Simulation summary

- Al₂SbAs (P4̄m2), P_Al, ordered alloy: r2SCAN+rVV10 Bader charge of the P atom (defect charge +2) -0.33 e, Bader charge of the P atom (defect charge +1) -0.25 e, Bader charge of the P atom (defect charge 0) -0.19 e
- α-tellurium dioxide, P_O: r2SCAN meta-GGA (remark: this charge state isn't settled) Bader charge of the P atom (defect charge +3) 2.97 e, Bader charge of the P atom (defect charge +1) 2.95 e
- Al₈SbAs₇ (F4̄3m), P_Sb, ordered alloy: r2SCAN meta-GGA Bader charge of the P atom (defect charge 0) -2.22 e
- MgZn₇Se₈ (F4̄3m), Pᵢ, ordered alloy: r2SCAN meta-GGA Bader charge of the P atom (defect charge +1) -0.10 e, Bader charge of the P atom (defect charge 0) -0.38 e, Bader charge of the P atom (defect charge -1) -0.55 e
- Mg₃CdTe₄ (P4̄3m), P_Mg, ordered alloy: r2SCAN+rVV10 Bader charge of the P atom (defect charge +2) 0.01 e, Bader charge of the P atom (defect charge +1) 0.12 e, Bader charge of the P atom (defect charge 0) 0.02 e, Bader charge of the P atom (defect charge -1) -0.39 e, Bader charge of the P atom (defect charge -2) -0.88 e